compound	space group	case	method	remark	result
Ge(100)-(2×1), with one H on each dimer atom	-	reaction Ge-H* + Zr(NMe2)4 → Ge-Zr(NMe2)3* + HNMe2 (ligand exchange on a hydrogen-ended surface), 1.28 nm² cell	transition-state theory on HSE06-D3(BJ)//r2SCAN+rVV10	not checked against measurements	base-10 logarithm of the rate constant (s⁻¹) at 100 °C, with the adsorbed state as the initial state 8.7; base-10 logarithm of the rate constant (s⁻¹) at 200 °C, with the adsorbed state as the initial state 9.5; base-10 logarithm of the rate constant (s⁻¹) at 300 °C, with the adsorbed state as the initial state 10.1; base-10 logarithm of the rate constant (s⁻¹) at 400 °C, with the adsorbed state as the initial state 10.4
quartz (SiO2)	P3221, no. 154	Tc replacing Si (Tc_Si), charge 0, spin 1/2, about C2 symmetry, nucleus: Si with 4 O at 1.60 to 1.62 Å, 3.16 Å from the atom with the most spin, mean of 2 alike	PBEsol on HSE06 geometries	the ground state is unsure; the isotropic part lacks core polarization	²⁹Si isotropic hyperfine coupling constant -2.93 MHz; axial spin-dipolar term b of the ²⁹Si A-tensor (A∥ = a_iso + 2b) -0.81 MHz
4H-SiC	P63mc	Al on Si's site next to Be on Si's site, in its lowest form at each charge	r2SCAN meta-GGA	the spin is unsure; its two charges lie on unlike sites or axes; not checked against measurements	ε(0/1-) − E_v 0.23 eV; shift per unit pressure of the (0/-1) defect level measured from the valence band edge, E_T − E_V 2 meV/GPa; pressure coefficient of the energy separation from the (0/-1) level up to the CBM 0 meV/GPa
GaInZnO4	R3m, no. 160	Sc replacing Zn (Sc_Zn), ordered model, q = +1, n_def = 1×10²⁰ cm⁻³, without phonon-carrier scattering	r2SCAN + T-matrix and Boltzmann transport	this method missed its lab check on dopants that give free carriers; the real, disordered material conducts heat much less well	mean inverse phonon lifetime at 1.5 THz from the defect mass difference alone 0.053 ns⁻¹; mean inverse phonon lifetime at 2 THz from the defect mass difference alone 0.20 ns⁻¹
hydroxylated α-Al2O3(0001) slab carrying 15.3 bridging OH groups per square nanometer of surface	-	C atom (in a molecule with no bond to the surface; bonded to 3 H and Al; one of 3 alike) of intact adsorbed Al2Me6, surface coverage 0.73 nm⁻²	HSE06 ΔSCF on r2SCAN+rVV10 geometries	its lab check passed, but had no case like this; partly dissociated, with a bond stretched by over 18%	E_B(C 1s) (adsorbate-free surface E_vac = 0, calibrated to one experimental line) 287.42 eV
Al7BN8	Cm, no. 8	Si replacing N (Si_N), chemically ordered alloy, host site 2a with 1 B/3 Al coordination, d_avg = 1.83 Å	HSE06 hybrid DFT	-	nearest-neighbour Si–B distance, charge state 0 1.94 Å; off-centre displacement of the Si atom at charge 0 0.07 Å; nearest-neighbour Si–B distance, charge state -1 1.96 Å; off-centre displacement of the Si atom at charge -1 0.02 Å
gaseous AsCl2(OiPr)	-	name: dichloro(isopropoxy)arsine	ωB97M-V//ωB97X-D3(BJ)	the ion is at best metastable	cation relaxation energy (E_relaxed − E_neutral geometry) -0.76 eV
indium zinc oxide (amorphous, 1 In per 5 Zn)	-	O atom (bonded to 4 Zn; 3.10 Å from the defect) at interstitial H (charge +1; as a hydroxyl; nearest metals Zn at 2.3 Å, Zn at 2.4 Å, Zn at 2.5 Å, Zn at 2.5 Å and Zn at 2.8 Å)	r2SCAN meta-GGA	such values missed their lab check; a learned potential made the glass; the sign means little, as η is near 1	C_Q(¹⁷O) -1.88 MHz; quadrupole asymmetry parameter η 0.95
indium gallium oxide (amorphous, 1 In per 2 Ga)	-	O atom (bonded to 1 In and 2 Ga; 3.23 Å from the defect) at an O vacancy with one H 2.3 Å away (charge -1; as H on metal; the missing O was bonded to 1 In and 3 Ga; the metals nearest to the vacant site are Ga at 1.6 Å, Ga at 1.7 Å, Ga at 2.3 Å, In at 2.7 Å and Ga at 3.3 Å)	LAK on r2SCAN geometries	such values missed their lab check; a learned potential made the glass; metals trap two of the electrons, and in HSE06 such forms are almost never as stable as charge +1	C_Q(¹⁷O) 5.06 MHz
reaction AlH(Cp)* → Al(Cp)* + H* on Al-terminated D023-ZrAl3(110)	-	-	rev-vdW-DF2	this method missed its lab check	E_a from the adsorbed reactant 0.19 eV
initially clean W(110) surface with H at a coverage of 4.7 × 10¹⁴ cm⁻²	-	recoil ejection of W from the surface, one trajectory following a 11.54 eV push of W directly away from the surface along its normal, 10 W-W and 2 W-H bonds holding it, 1.11 Å beneath the uppermost atom, 0.85 nm² cell at 0 K	r2SCAN molecular dynamics	-	outward z-displacement of W at time 16.19 fs 0.55 Å; outward z-displacement of W at time 31.59 fs 1.03 Å; outward z-displacement of W at time 49.19 fs 1.53 Å; outward z-displacement of W at time 68.99 fs 2.02 Å; outward z-displacement of W at time 93.19 fs 2.52 Å; outward z-displacement of W at time 123.84 fs 3.03 Å
rutile GeO2	-	Pd replacing Ge (Pd_Ge), defect charge of 0	r2SCAN meta-GGA	such values missed their lab check	mean O 1s BE shift vs. defect-free bulk in the initial-state approximation (4 atoms 2.0 Å from the defect centre, lower-valued of 2 groups at this distance) 0.19 eV; oxygen 1s initial-state chemical shift in binding energy, referenced to the perfect lattice and averaged over the 2 atoms in the higher-valued of 2 distinct sets lying 2.0 Å from the centre of the defect 0.29 eV; Ge 2p ΔBE (initial state, defective minus perfect crystal, 2-atom average at 2.9 Å from the defect center) -0.13 eV; O 1s ΔBE (initial state, defective minus perfect crystal, 4-atom average at 3.3 Å from the defect center) 0.02 eV; Ge 2p ΔBE (initial state, defective minus perfect crystal, 3-atom average at 3.4 Å from the defect center) -0.02 eV
Si(100)-(2×1):H surface (initially one H per dimer atom) with HF added at a coverage of 2.5 nm⁻²	-	recoil ejection of H from the surface, H atom 0.31 Å below the topmost atom, with 1 H-Si bond to the surface, 3.707 eV recoil along the outward surface normal, 1.18 nm² cell, 0 K, single trajectory	r2SCAN molecular dynamics	-	outward z-displacement of H at time 2.14 fs 0.53 Å; outward z-displacement of H at time 4.96 fs 1.05 Å; outward z-displacement of H at time 9.24 fs 1.56 Å; outward z-displacement of H at time 15.34 fs 2.06 Å
β-Ga2O3	C2/m	In on Ga's site next to Zn on Ga's site, charge 0, spin 1/2, on the Ga site with 4 O at a mean 1.84 Å and the Ga site with 6 O at a mean 2.00 Å, about Cs symmetry, nucleus: Ga with 6 O at 1.88 to 2.10 Å, 4.35 Å from the atom with the most spin, mean of 2 alike	PBEsol on HSE06 geometries	the sign means little, as η is near 1	C_Q(⁶⁹Ga) -16.3 MHz
amorphous oxide with a metal composition of In:Ga:Zn = 1:1:2	-	Zn atom (bonded to 4 O; 3.66 Å from the defect) at interstitial H (charge -1; as H on metal; nearest metals Zn at 1.6 Å, Ga at 1.7 Å, Ga at 3.5 Å, In at 3.5 Å and In at 3.6 Å)	HSE06 on r2SCAN geometries	such values missed their lab check; a learned potential made the glass; usually not the lowest form at this charge	nuclear quadrupole coupling constant C_Q of ⁶⁷Zn 37.4 MHz
breaking of the silicon–nitrogen bond of Si(CH3)3-NHSiH3, a cluster mimicking SiCN, by the F⁻ anion with the NH4⁺ cation in water	-	3 additional explicit water molecules, 1 M preassociated etchant, associative pathway	r2SCAN-D4/SMD//B3LYP-D4	this method missed its lab check; in ωB97M-V/SMD it lies below a neighboring minimum, so is no barrier from that side	ΔG_TS2 relative to the free reactants (Si-N breaking, T = 25 °C) 41.6 kJ/mol
AbA/BcB/CaC/AbA/CaC-stacked 5-layer MoSe2	-	bottom-up stacking notation, uppercase anions	optB86b-vdW	not checked against measurements	ΔV (electrostatic potential averaged over atomic sites, layer 2 − layer 1, counted from the bottom) -41.9 mV; ΔV (electrostatic potential averaged over atomic sites, layer 3 − layer 2, counted from the bottom) -52.3 mV; ΔV (electrostatic potential averaged over atomic sites, layer 4 − layer 3, counted from the bottom) -49.6 mV; ΔV (electrostatic potential averaged over atomic sites, layer 5 − layer 4, counted from the bottom) 39.3 mV
the reaction OH* → H* + O* on Si/Ti-terminated C54-TiSi2(131) (axes a < b < c)	-	-	harmonic transition-state theory on rev-vdW-DF2	this method missed its lab check on barriers; the surface itself rearranges	log10 k_fwd (s⁻¹) at 200 °C 3.8; log10 k_fwd (s⁻¹) at 300 °C 5.1; log10 k_fwd (s⁻¹) at 400 °C 6.1; log₁₀(k_−1/s⁻¹), reverse step, per site with θ = 1 for each reacting adsorbate, T = 300 °C 0.4
ordered In0.25Al0.75P	P-43m, no. 215	Pb replacing Al (Pb_Al), alloy with ordered site occupancies	DD-RSH-CAM	spin-orbit coupling matters here, and is left out; this method missed its lab check	ε(1+/0) − E_v 1.83 eV; E_c − ε(1+/0) 0.72 eV; ε(0/1-) − E_v 2.24 eV; E_c − ε(0/1-) 0.31 eV
bare La2O3(0001) in its hexagonal polymorph	-	ordered monolayer of the amine C4H11N (R-NH2 → RNH2*, R = butyl), coverage 2.99 molecules nm⁻², 2 per surface cell	rev-vdW-DF2	this kind of calculation missed its lab check; such changes were mostly too negative	Φ_coated − Φ_uncoated (step in E_vac at zero band bending) -1.18 eV
heavily doped Ge (Fd-3m) with Be substituting for 1.56% of the host atoms (6.8×10²⁰ cm⁻³)	-	periodically doped with neutral impurities, r2SCAN cell parameters from before doping, excluding SOC, CB edge read at the L point	TASK on r2SCAN geometries	not checked against measurements	depth of the Fermi level below the VBM (pristine host, same hole density, compensating jellium) 0.539 eV
m-HfO2	-	Mn replacing Hf (Mn_Hf), q = -2, spin state 2S = 5	r2SCAN meta-GGA	-	Mn–O distance (4th nearest O atom) 2.23 Å; Mn–O stretching force constant for the 4th nearest O atom 1.0 eV/Å²; Mn–O distance (5th nearest O atom) 2.31 Å; Mn–O stretching force constant for the 5th nearest O atom -0.2 eV/Å²; Mn–O distance (6th nearest O atom) 2.33 Å; Mn–O stretching force constant for the 6th nearest O atom -0.1 eV/Å²
VSi2	P6222, no. 180	freestanding 0.41 nm thick membrane with (10-11) surface orientation, made, atomic layers: 9, termination: Si on both faces, as-cut spacing to next Si layer: 0.60 Å, temperature: 300 K, transport direction: [11-2-3]	PBEsol on rescaled r2SCAN geometries	not checked against measurements; very sensitive to the Fermi level	conductance per unit width in the ballistic limit (Fermi energy shifted by -0.2 eV) 2.17 G₀/nm; conductance per unit width in the ballistic limit (Fermi energy shifted by -0.1 eV) 1.64 G₀/nm; conductance per unit width in the ballistic limit (Fermi energy shifted by +0.1 eV) 1.26 G₀/nm; conductance per unit width in the ballistic limit (Fermi energy shifted by +0.2 eV) 1.58 G₀/nm
reaction CCCC* → 2 C2* on Sc/Si-terminated ScSi(010) (axes c < a < b)	-	-	harmonic transition-state theory on r2SCAN+rVV10//rev-vdW-DF2	the same calculation in rev-vdW-DF2 missed its lab check on barriers	log10 k_fwd (s⁻¹) at 200 °C 5.4; log10 k_fwd (s⁻¹) at 300 °C 6.6; log10 k_fwd (s⁻¹) at 400 °C 7.4; log₁₀(k_−1/s⁻¹), reverse step, per site with θ = 1 for each reacting adsorbate, T = 300 °C 2.1
amorphous In-Ga-Zn oxide (In:Ga:Zn = 1:2:1)	-	O atom (bonded to 1 In, 1 Ga and 1 Zn; 3.35 Å from the defect) at interstitial H (charge -1; as a hydroxyl; nearest metals Ga at 2.4 Å, Zn at 2.6 Å, In at 3.0 Å, Ga at 3.1 Å and Ga at 3.5 Å)	r2SCAN meta-GGA	such values missed their lab check; a learned potential made the glass; it may ionize in a larger cell; metals trap two of the electrons, and in HSE06 such forms are almost never as stable as charge +1	C_Q(¹⁷O) 3.71 MHz; quadrupole asymmetry parameter η 0.30
indium gallium oxide (amorphous, 1 In per 1 Ga)	-	In atom (with a share of the trapped electrons; neighbours O at 2.08, 2.16, 2.18 and 2.40 Å; nearest metal Ga at 2.95 Å; 1.98 Å from the defect) at an O vacancy (charge 0; the missing O was bonded to 2 In and 1 Ga; nearest metals Ga at 1.6 Å, In at 2.0 Å, In at 2.3 Å, In at 3.6 Å and In at 3.7 Å)	LAK ΔSCF on r2SCAN geometries	not checked against measurements; a learned potential made the glass	In 3d XPS binding energy shift vs. the mean over In atoms in the defect-free film 0.14 eV
bare diamond(100), with symmetric dimers (2×1)	-	C atom (bonded to 3 H and C) of intact adsorbed acetic acid, surface coverage 0.99 nm⁻²	HSE06 ΔSCF on r2SCAN+rVV10 geometries	not checked against measurements; a lower magnetic state wasn't used; at best metastable, as a reacted form is lower	C 1s CLS vs. the C site with 3 H and one C as bonded neighbors in gas-phase AcOH -1.87 eV
CH3O adsorbed on Ru(0001) precovered with 2,4-dimethylpentadienyl at 1.3 per nm²	-	1.59 nm² cell, dmpd: 2,4-dimethylpentadienyl	optB88-vdW//rev-vdW-DF2	the same calculation in rev-vdW-DF2 missed its lab check on clean surfaces; the clean surface's cell may differ in width	ΔΔE_ads vs. clean surface (positive = weaker binding) 0.15 eV
cubic InP	F-43m, no. 216	complex formed by C replacing P and a P-on-In antisite defect (C_P–P_In), charge -1, C3v symmetry, local vibrational mode: the highest of 6, mainly a stretch of P-C	PBEsol at r2SCAN's lattice	-	harmonic mode frequency ω (64-site supercell, Brillouin zone sampled at one point) 699 cm⁻¹
CHCHCHCC* dissociation to CHCHCC* + CH* on Ni2Al3(10-11)-Al	-	-	RPBE//rev-vdW-DF2	not checked against measurements	reaction energy E_rxn, non-interacting separate adsorbates -0.55 eV
otherwise H-saturated Ge(001)(2×1)	-	reaction SiH3CH3(g) → SiH3* + CH3* (dissociative adsorption; SiH3 goes to the Sn atom and CH3 to the Ge atom) at neighbouring atoms of two dimers in one row (bare Ge and bare Sn), surface supercell of 2.56 nm²	r2SCAN+rVV10	this method missed its lab check on barriers	forward reaction barrier from the adsorbed state 1.34 eV; apparent activation energy (TS relative to the separated reactants) 0.80 eV; E_a,rev 2.29 eV; overall activation energy, largest rise from any state to a later one 1.34 eV
amorphous In-Ga-Zn oxide (In:Ga:Zn = 3:1:1)	-	O atom (bonded to 2 In and 2 Zn; 2.86 Å from the defect) at an O vacancy with one H 3.6 Å away (charge -1; as H on metal; the missing O was bonded to 2 In and 1 Zn; the metals nearest to the vacant site are In at 1.6 Å, In at 2.1 Å, In at 2.2 Å, Zn at 2.6 Å and Zn at 3.1 Å)	HSE06 on r2SCAN geometries	such values missed their lab check; a learned potential made the glass; it may ionize in a larger cell; metals trap two of the electrons, and in HSE06 such forms are almost never as stable as charge +1	C_Q(¹⁷O) -2.52 MHz